CrB-type VB [Cmcm] by AM05 (remark: doubtful: it includes the strain energy of another functional's geometry) => enthalpy of formation -0.91 eV/atom; vs lab value: formation enthalpy = -138.49 kJ/mol, or -0.71768 eV/atom (298 K)
ZnN6 [C2] by AM05 => electron band mass 1.81 m₀
Au3Zn8 [C2/m] by r2SCAN meta-GGA => V/N 14.8 Å^3/atom
InSiO3 [P-31m], -1% uniaxial strain along [1-100] by HSE06 hybrid DFT => mean transverse strain ε_trans 0.310 %
V4SnC2Se [P-6m2] by GGA-PBEsol => V/N 12.5 Å^3/atom
Sr2TiPtO6 [I4/m] by r2SCANh => computed band gap 2.13 eV
CsCl-type FeSi, uniaxial [001] strain of -1% by MS2 => DOS within ~0.2 eV of EF 0.086 states/eV per atom, E_strain 1.351 meV/atom, σ_uniaxial (tensile > 0) -4.812 GPa
C18H24N2O4 [P-1], at 1 gigapascals by HSE06+D3 => computed smallest direct gap 1.655 eV, direction-averaged hole mass mh (harmonic mean) 1.484 m₀
Ti4CoZn3 [P4/mmm] by PET-OMat-S (machine-learned potential) (remark: without LO-TO splitting) => highest Γ-point phonon frequency 258 cm⁻¹
LaY4In5 [P4/mmm] by GGA-PBEsol => DOS within ~0.2 eV of EF 0.514 states/eV per atom
RbCuGaF6 [P312] by r2SCAN meta-GGA (remark: doubtful: the average over energy may be far from the value at the Fermi level itself, and can even change the other way) => DOS within ~0.2 eV of EF 0.592 states/eV per atom
RhCo5Ni4 [P3m1], under biaxial strain of -2.25% in the (0001) plane by MS-PBEl => DOS within ~0.2 eV of EF 0.760 states/eV per atom, spin polarisation near the Fermi level -54.11 %, largest local magnetic moment (spin contribution) 1.919 μ_B